Computed values

DFT (r2SCAN) gives MgTaCoRu (#216) an average partial charge on magnesium by Bader partitioning of 1.59 e, an average partial charge on tantalum by Bader partitioning of 1.03 e, an average partial charge on cobalt by Bader partitioning of -0.94 e and an average partial charge on ruthenium by Bader partitioning of -1.68 e. r²SCAN+rVV10 predicts that Li2PbThBr8 (#2) has an average partial charge on lithium by Bader partitioning of 0.90 e, an average partial charge on lead by Bader partitioning of 1.22 e, an average partial charge on thorium by Bader partitioning of 2.46 e and an average partial charge on bromine by Bader partitioning of -0.68 e. DFT (r2SCAN) predicts that Mo5Fe (Cmmm) has an average partial charge on molybdenum by Bader partitioning of 0.02 e and an average partial charge on iron by Bader partitioning of -0.09 e. DFT (r2SCAN) predicts that Ce2Ni3Si5 (#72) has an average partial charge on cerium by Bader partitioning of 1.46 e, an average partial charge on nickel by Bader partitioning of -0.68 e and an average partial charge on silicon by Bader partitioning of -0.18 e. r²SCAN+rVV10 predicts that TaNb5Te12 (#12) has an average partial charge on tantalum by Bader partitioning of 1.32 e, an average partial charge on niobium by Bader partitioning of 1.22 e and an average partial charge on tellurium by Bader partitioning of -0.62 e. DFT (r2SCAN) gives BaPd3In2 (#63) an average partial charge on barium by Bader partitioning of 1.33 e, an average partial charge on palladium by Bader partitioning of -0.70 e and an average partial charge on indium by Bader partitioning of 0.39 e. DFT (r2SCAN) predicts that Ta2WFe (#123) has an average partial charge on tantalum by Bader partitioning of 0.75 e, an average partial charge on tungsten by Bader partitioning of -0.78 e and an average partial charge on iron by Bader partitioning of -0.73 e. DFT (r2SCAN) predicts that K5IrO6 (#12) has an average partial charge on potassium by Bader partitioning of 0.83 e, an average partial charge on iridium by Bader partitioning of 2.38 e and an average partial charge on oxygen by Bader partitioning of -1.09 e.